We ran r²SCAN+rVV10 on MoCl5 adsorbed on a full inhibitor layer of 1-octanethiol (bound by OctSH + OH* → C8H17S* + H2O; 4.5 per nm²) on amorphous Al₂O₃ film surface with an areal OH density of 7.2/nm² (in-plane cell area 1.11 nm²) (remark: one patch of a glass that a learned potential made; the slab has a lower form) and found that its shortest Cl–H distance between the molecule and an inhibitor (Cl in the molecule, H in the inhibitor) is 2.74 Å, its z(Mo, precursor) − z(top heavy atom, undisturbed layer) is -0.2 Å and its total Bader charge of the adsorbed molecule is -0.17 e.

When the recoil ejection of O from the surface of pristine monoclinic ZrO₂(1̄11) (single trajectory, O bonded to 3 Zr atoms of the slab and 0.45 Å lower than the highest atom, given 10.53 eV of kinetic energy along the outward normal, 1.33 nm² supercell, T = 0 K) is calculated with r²SCAN molecular dynamics, the O restoring force (t = 56.19 fs) is 0.51 eV/Å and the O restoring force (t = 70.68 fs) is 0.30 eV/Å.

When orthorhombic WO₂ in Pnma is calculated with rev-vdW-DF2, the highest phonon wavenumber, LO-TO splitting not included is 800 cm^-1, the phonon zero-point energy is 0.074 eV/atom and the S_vib at 298 K per mole of formula units is 50.1 J/(mol K).

When an isolated Cu adatom on Co(0001) with 25% Pb in the top layer is calculated with r²SCAN+rVV10 (remark: this method missed its lab check on metal adatoms; the added element's arrangement is assumed), the atomic adsorption energy with respect to the isolated atom (negative means binding) is -3.135 eV.

We ran r²SCAN+rVV10 on one NH3 molecule in hydrogenated amorphous carbon (a-C:H, 36 at.% H, C₉₆H₅₄ cell) (lowest-energy site in one cell, centered 2.12 Å from the nearest atom of the pristine glass, shortest contact H–C 2.11 Å) (remark: not checked against measurements; the glass is a bond-switching model; for the intact gas, which may also react with the glass) and found that its binding energy of the dissolved species in the host (free gas as zero, negative if bound) is -0.11 eV and its ZPE correction to the solution energy is 0.08 eV.

We ran r²SCAN on an In atom (bonded to 5 O; 2.84 Å from the defect) at interstitial H (charge -1; as a hydroxyl; nearest metals In at 2.4 Å, In at 2.7 Å, In at 2.7 Å, In at 2.7 Å and In at 2.8 Å) in amorphous In-Zn-O with In:Zn = 5:1 (remark: such values missed their lab check, which had only other elements; a learned potential made the glass; it may ionize in a larger cell; metals trap two of the electrons, and in HSE06 such forms are almost never as stable as charge +1) and found that its C_Q(¹¹⁵In) is 201 MHz and its quadrupole asymmetry parameter η is 0.62.

We ran PBEsol on the band of the rock of SiH2 bonded to two Si (the lower in wavenumber of 2 such; one mode per cell) at the reacting site before the step H* + H* → H2(g) (with one atom from each of two neighbouring top atoms that aren't dimerised (SiH-H and SiH-H); each site atom also has an outer H) on H-terminated Si(001)-(2×1) (2.4 nm² per periodic cell) (remark: less sure, as it couples to atoms that were held) and found that its harmonic frequency is 356 cm^-1.

We ran transition-state theory on rev-vdW-DF2//r²SCAN+rVV10 on (2,4-dimethylpentadienyl)(ethylcyclopentadienyl)ruthenium adsorbed on clean ruthenium (0001) surface (in-plane cell area 1.01 nm²) (remark: this method missed its lab check on desorption; crowded by its periodic images; the adsorbed molecule has a nearly broken bond) and found that its Arrhenius desorption activation energy of the intact molecule at 250 °C is 2.88 eV, its log10 of the rate constant for non-dissociative desorption in s⁻¹ at 150 °C is -14.9, its log10 of the rate constant for non-dissociative desorption in s⁻¹ at 250 °C is -8.3, its log10 of the rate constant for non-dissociative desorption in s⁻¹ at 350 °C is -3.9 and its log10 of the rate constant for non-dissociative desorption in s⁻¹ at 450 °C is -0.7.

We ran r²SCAN+rVV10 on a freestanding HfO₂ membrane with (100) faces and 2 cation layers, derived from the cubic Fm-3m polymorph (adsorbate-free, no symmetry breaking allowed) (remark: not checked against measurements; keeps its phase only while its symmetry is held) and found that its mean QTAIM charge of the cations in cation plane 1 from the surface (top and bottom averaged) is 2.60 e.

When gaseous TaHF2 (name: difluorohydridotantalum) is calculated with ωB97M-V//ωB97X-D3(BJ), the Ta 5d character of the excess-electron orbital in the relaxed anion is 48 %, the Ta 6s character of the excess-electron orbital in the relaxed anion is 44 %, the fraction of the excess-electron orbital not spanned by the occupied free-atom shells at the anion equilibrium geometry is 6 % and the RMS radius of the excess-electron orbital in the relaxed anion is 2.1 Å.

We ran PBEsol ΔSCF on r²SCAN+rVV10 geometries on a C atom (bonded to 3 H and O) of intact adsorbed MeOH on amorphous InGaZnO4 with 6.9 OH per nm² (coverage 0.86 per nm²) (remark: not checked against measurements; one small patch, and a learned potential made the glass; the surface is metastable, as it has a lower form; at best metastable, as a reacted form is lower) and found that its C 1s CLS (reference: C bonded to 3 H and O in gas-phase MeOH) is -0.92 eV.

We ran optB88-vdW//r²SCAN+rVV10 on the reaction BuPO3H2 → O2P(OH)Bu* + H* (by O-H scission, opening one of the surface's Si-O bonds; BuPO3H2 = butylphosphonic acid) on methylated a-SiO₂ slab modeling SiOCH, bearing 2.8 Si-CH₃ groups and 1.4 OH groups per nm² (in-plane cell area 1.45 nm²) (remark: r2SCAN+rVV10 missed its lab check on barriers; a lower path may exist; one patch of a glass that a learned potential made; the slab may have a lower form) and found that its surface reaction barrier starting from the adsorbed state is 1.57 eV and its saddle-point energy relative to the isolated reactants is 0.15 eV.